{"compound": "carbon", "space_group": "Fd-3m", "system": "in tension along [110], other stresses relaxed", "method": "r²SCAN", "ΔV/V0 at 1% tensile strain [%]": 0.9, "ΔV/V0 at 2.5% tensile strain [%]": 2.2, "ΔV/V0 at 5% tensile strain [%]": 4.4, "ΔV/V0 at 7.5% tensile strain [%]": 6.6, "ΔV/V0 at 10% tensile strain [%]": 8.7, "ΔV/V0 at 12.5% tensile strain [%]": 10.9}
{"compound": "amorphous W2N with one added In atom", "system": "relaxed from the largest voids, mean over sites", "method": "PBEsol on r²SCAN geometries", "remark": "the same calculation in r2SCAN missed its lab check; a learned potential made the glass; other atoms move most in some hops; the glass settled further at some sites; single hops understate the barrier to diffusion", "activation energy of the lowest-barrier elementary jump [eV]": 2.72, "E_sol at the TS of the minimum-barrier hop (vs. bulk In) [eV]": 3.62}
{"compound": "second transition state in the aqueous cleavage of the Si-O bond of Si(OSiH3)2(OH)-OSiH3 (a cluster model of SiO2) by water (helped by H2PO4⁻)", "system": "3 further explicit waters, etchant at 1 mol/L, associative path; at this point: H transfer", "method": "B3LYP-D4/C-PCM", "interatomic distance r(Si-O) for the bond to the departing group [Å]": 1.781, "imaginary frequency magnitude [cm⁻¹]": 583}
{"compound": "amorphous SiO2 on the (010) surface of β-Ga2O3", "system": "O atom (bonded to 3 Ga at 1.83 to 1.93 Å; 5.3 Å into the β-Ga2O3 from the interface) in a stack", "method": "HSE06 ΔSCF", "remark": "atoms' shifts narrowly missed their lab check; one small model of the interface", "ΔBE of O 1s (reference: mean line inside β-Ga2O3) [eV]": 0.11}